crystal & symmetry & theory & computed electronic band gap [eV] \\
\hline
tetragonal ordered Mg₀.₂₅Cd₀.₂₅Zn₀.₅Te & No. 82 & DFT-HSE06 & 2.2 \\
Na5InCl8 & Cmmm & G0W0 with spin-orbit coupling & 7.2 \\